First-principles data

r2SCAN run on Y2SrF8 in #123, S(F), 1 in 24 finished: substitution energy = 5.79 eV
PBEsol run on Ga7P4As2Sb in R3m, Mg substituting for Ga (site 3 of 7), 1 in 21 (remark: doubtful: it relaxed to a cell whose proportions differ from the given one's by over 8%) finished: substitution energy = 0.01 eV
BEEF-vdW run on La2Ir4GaSi3 in C222, Ca substituting for La, 1 in 6 (remark: doubtful: it includes the strain energy of another functional's geometry) finished: substitution energy = 0.76 eV
PBEsol run on YMn2Al2C in P4/mmm, N substituting for C, 1 in 4 finished: substitution energy = -0.79 eV
AM05 run on Au3NbTe4 in P-43m, Pb substituting for Au, 1 in 12 finished: substitution energy = 0.84 eV
TM run on SnZnKCs in #11, Si(Sn), 1 in 8 (remark: doubtful: it includes the strain energy of another functional's geometry) finished: substitution energy = 0.60 eV
SevenNet-l3i5 (machine-learned potential) run on Tl5Nb2S4Cl9 in #71, Si(Tl) (6-fold site), 1 in 10 (remark: doubtful: it relaxed to a cell whose proportions differ from the given one's by over 8%) finished: substitution energy = 2.43 eV
HSE06 run on Ag3AsO4 in R3c, S substituting for O (1-fold site), 1 in 16 (remark: doubtful: it includes the strain energy of another functional's geometry) finished: substitution energy = 0.91 eV
PET-MAD-S 1.6 (machine-learned potential) run on Al4Ga3CuCa2 in #21, In(Ga) (5-fold site), 1 in 9 finished: substitution energy = 0.63 eV
PBEsol run on PuPt5 in F-43m, Au substituting for Pt (6-fold site), 1 in 20 (remark: not the ground state) finished: substitution energy = 0.39 eV
MACE-MPA-0 (machine-learned potential) run on Tl2LiSbCl6 in #12, Sn(Sb), 1 in 4 finished: substitution energy = -0.21 eV
PET-MAD-S 1.6 (machine-learned potential) run on SnZrHf2Se8 in #156, S(Se) (site 2 of 8), 1 in 24 (remark: doubtful: it includes the strain energy of another functional's geometry) finished: substitution energy = -0.39 eV
HSE06 run on SrPdP in P213, Ag substituting for Pd, 1 in 8 finished: substitution energy = 1.46 eV
r2SCAN-L run on Mo3S3I in #148, Br(I), 1 in 4 (remark: doubtful: it includes the strain energy of another functional's geometry) finished: substitution energy = -0.48 eV
HSE06 run on Ta2LaN4 in #63, Lu(La), 1 in 6 finished: substitution energy = -0.34 eV
MACE-MPA-0 (machine-learned potential) run on h-yttrium indium oxide, Tl(In), 1 in 6 finished: substitution energy = 2.34 eV
PBEsol run on Y3Sc2InN6 in Cm, O substituting for N (next to 2 In, 3 Sc and 1 Y), 1 in 12 finished: substitution energy = -2.87 eV
PET-OMat-S (machine-learned potential) run on UCrC2 in Pnma, B substituting for C (6-fold site), 1 in 16 finished: substitution energy = 0.78 eV
PBEsol run on BaSrPt in F-43m, Pd substituting for Pt, 1 in 8 finished: substitution energy = 0.63 eV
r2SCAN run on ordered PbSe0.4Te0.6 in #12, Na(Pb) (next to 6 Se), 1 in 15 finished: substitution energy = -0.55 eV
vdW-DF-cx run on ZnCuNiZr in #216, Pt(Ni), 1 in 8 (remark: doubtful: it includes the strain energy of another functional's geometry) finished: substitution energy = -0.89 eV
r2SCAN run on Al2ScCNO in #166, La(Sc) (next to 6 C), 1 in 6 (remark: doubtful) finished: substitution energy = 3.57 eV
optB88-vdW run on AlB2-type titanium diboride in #191, Bi(Ti), 1 in 8 (remark: doubtful: it includes the strain energy of another functional's geometry) finished: substitution energy = 10.18 eV
LDA run on SnSb4Se7 in #11, Al(Sn), 1 in 4 finished: substitution energy = -0.06 eV
r2SCAN run on TiWPt2Si4 in P4/mmm, Ta substituting for Ti, 1 in 4 finished: substitution energy = 0.81 eV
PBEsol run on PdPt4MnAs in #123, Mo(Mn), 1 in 4 finished: substitution energy = 0.32 eV
HSE06 run on Ni3Mn2Si in #194, Zn(Si), 1 in 6 finished: substitution energy = 1.58 eV
PET-MAD-S 1.6 (machine-learned potential) run on CuPtLa2Ge4 in #5, K(La) (next to 4 Cu, 10 Ge and 1 Pt), 1 in 8 finished: substitution energy = 2.24 eV
PBEsol run on NbRb2F6 in #164, Cl(F), 1 in 18 finished: substitution energy = 2.11 eV
HSE06 run on Rh2MoZr3 in #164, Pd(Rh) (site 1 of 3), 1 in 12 finished: substitution energy = 0.86 eV
r2SCAN run on Li3NbO4 in I-43m, Al substituting for Nb, 1 in 4 finished: substitution energy = 5.03 eV
r2SCAN+SOC run on NbZrB2 in #5, C(B) (9-fold site), 1 in 14 finished: substitution energy = 0.93 eV